TaW5As6 (Amm2) by rVV10 (remark: doubtful: it includes the strain energy of another functional's geometry) => ΔH_mix relative to WAs (Cmcm) and TaAs (Cmcm) 11.12 meV/atom